Simulation summary

Al(SO4)(OH) (No. 15) | r2SCAN (remark: has imaginary modes) | minimum phonon frequency (negative if imaginary) -71 cm-1 | highest lattice vibrational frequency 3755 cm-1 | highest long-wavelength LO phonon frequency ωLO 3755 cm-1
La6Al2GeS14 (No. 143) | r2SCAN | C11 111 GPa | C12 39.5 GPa | C13 44.6 GPa | C33 78.3 GPa | C44 33.7 GPa | C14 2.1 GPa
Cu2CdSiTe2S2 (No. 42), electron transport | r2SCAN+SOC (remark: The undoped crystal's own electrons and holes change the coefficient by 10 μV/K or more up to 10¹⁹ per cm³ at 900 K, and the second set's often at heavier doping and lower temperature too. Those values hang on the gap, and on giving electrons and holes the same relaxation time. r2SCAN usually makes a gap too narrow. HSE06 gives these bands a gap of 1.14 eV) | thermopower S with 1e+18 carriers/cm³ at 900 K -270 uV/K | thermopower S with 1e+19 carriers/cm³ at 900 K -324 uV/K | thermopower S with 1e+20 carriers/cm³ at 900 K -164 uV/K
half-Heusler TbNiSb, at 600 K | r2SCAN | lattice thermal conductivity (kL) 4.0 W/(m·K) | isotopically pure lattice thermal conductivity 4.1 W/(m·K) | phonon thermal conductivity for a grain size of 100 nm 3.3 W/(m·K) | lattice thermal diffusivity 2.1 mm²/s | constant-volume volumetric heat capacity ρc_v 1.94 MJ/(m³ K) | heat-capacity-weighted mean anharmonic linewidth relative to frequency (%) 2.5